Simulation summary

Ni4Rh (#139) | HSE12s | magnetic moment per atom: 0.94 Bohr magnetons per atom
Cd2Co (#70) | DFT (PBEsol) | magnetic moment per atom: 0.36 Bohr magnetons per atom
CoPbRhTi (#160) | MS1 | magnetic moment per atom: 0.00 Bohr magnetons per atom
Ag3Pd2Rh (#123) | r2SCAN meta-GGA | magnetic moment per atom: 0.17 Bohr magnetons per atom
Co4Mo3Sn2 (#164) | r2SCAN meta-GGA | magnetic moment per atom: 0.80 Bohr magnetons per atom
BaFe2O6Sr (#123), sheared by +4.5% between the [001] and [100] axes | r2SCAN meta-GGA | magnetic moment per atom: 0.78 Bohr magnetons per atom
NaMnSi2O6 (C2/c), spins alternating (001) planes | LAK | magnetic moment per atom: 0.00 Bohr magnetons per atom
Cl6CrCs2In (#225), in the unit cell of Cs2InCrBr6 | r2SCAN+rVV10 | magnetic moment per atom: 0.30 Bohr magnetons per atom
FeHSn (#51) | HSE06 hybrid DFT | magnetic moment per atom: 0.66 Bohr magnetons per atom
Ni4Mo3WO16 (C2) | HSE06 hybrid DFT | magnetic moment per atom: 0.33 Bohr magnetons per atom
Co2MnPd (#156) | HSEsol | magnetic moment per atom: 2.10 Bohr magnetons per atom
Li2ReCl6 (P-31m), on the lattice of Li2ReBr6 | DFT-LDA | magnetic moment per atom: 0.33 Bohr magnetons per atom
Co2Hf3Mn (#164) | DFT (PBEsol) | magnetic moment per atom: 0.20 Bohr magnetons per atom
HgCr2O4 (I41/amd), -3% biaxial strain in the (100) plane, other dimensions held | HSE06 hybrid DFT | magnetic moment per atom: 0.00 Bohr magnetons per atom
Cr2GeN (#194), in the unit cell of Ti2GeN | HSE06 hybrid DFT | magnetic moment per atom: 1.51 Bohr magnetons per atom
Al2CrGe (#139), at p = 10 GPa | DFT (PBEsol) | magnetic moment per atom: 0.00 Bohr magnetons per atom
CoP2U (#129), +3% uniaxial strain parallel to [001] | DFT-LDA | magnetic moment per atom: 0.31 Bohr magnetons per atom
CoFe4Sn2 (#166), at p = 6 GPa | DFT (PBEsol) | magnetic moment per atom: 1.32 Bohr magnetons per atom
Co3Ag4Cu5 (P3m1) | HSE12s | magnetic moment per atom: 0.56 Bohr magnetons per atom
Fe4HfZr (#216), -2% uniaxial strain parallel to [001] | DFT (PBEsol) | magnetic moment per atom: 0.96 Bohr magnetons per atom
CrPt7 (Fm-3m) | WC | magnetic moment per atom: 0.43 Bohr magnetons per atom
CoPd5 (P-6m2), +0.8% biaxial strain in the (0001) plane | r2SCAN+rVV10 | magnetic moment per atom: 0.66 Bohr magnetons per atom
Mn3Pd7 (#12), magnetic ordering: ferromagnetic | BEEF-vdW | magnetic moment per atom: 1.37 Bohr magnetons per atom
F6NO2Pd (#65) | vdW-DF-C09 | magnetic moment per atom: 0.09 Bohr magnetons per atom